DFT results

Formula	Space group	System	Method	Result
Mg₂Zn₂CdO₅	Imm2	-	DFT (r2SCAN)	mean atomic volume 12.6 Å^3/atom
Cs₃AlGa₂Bi₃H₃	R3	-	DFT (r2SCAN)	mean atomic volume 30.2 Å^3/atom
YCuPb	P63mc	(10-10) surface, 15.8 Å film	hybrid DFT (HSE06)	computed band gap 0.00 eV
InSb₂O₄Br	P4/mmm	-	revTPSS	mean atomic volume 15.7 Å^3/atom